When AlMe3 adsorbed on GaN(0001), with H on three in four of the top Ga atoms (coverage 0.95 per nm², intact) is calculated with r2SCAN+rVV10 (remark: the slab has an unscreened polarization field; a bond of the surface opens), the shortest bond from adsorbate C to surface Ga is 2.21 Å, the shortest bond from adsorbate Al to surface H is 1.71 Å and the largest change in Al-C bond length on adsorption is 0.085 Å.